Simulation summary

BeV2O6 (space group I-42d) by r2SCAN+rVV10 -> net spin moment 0.00 μB per atom
ordered Cs₀.₅Rb₀.₅BF₄ (space group R3̄m) by r2SCAN -> net spin moment 0.00 μB per atom
lithium magnesium antimonide (LiMgSb) (space group P4/nmm) by r2SCAN -> net spin moment 0.00 μB per atom
Ba₂NI (space group P3̄m1) by r2SCAN+rVV10 -> net spin moment 0.00 μB per atom
ordered Mg₀.₄Zn₀.₆Pd (space group Pmmm) by PBEsol -> net spin moment 0.00 μB per atom
CsSn(CO₃)F (space group P6̄m2) by PBE -> net spin moment 0.00 μB per atom
La₂BI₂ (space group P3̄m1) by PBE -> net spin moment 0.20 μB per atom
ordered LiSrSb₀.₅P₀.₅ (space group P6̄m2) by r2SCAN+rVV10 -> net spin moment 0.00 μB per atom
intermetallic NiPd₄GaSn₂ (space group I4/mcm) by r2SCAN -> net spin moment 0.00 μB per atom
RaBaNH (space group R3̄m) by r2SCAN+rVV10 -> net spin moment 0.00 μB per atom
BaSn2Bi (space group P4/mmm) by r2SCAN -> net spin moment 0.00 μB per atom
SrHgAs2O7 (space group P-1) by r2SCAN -> net spin moment 0.00 μB per atom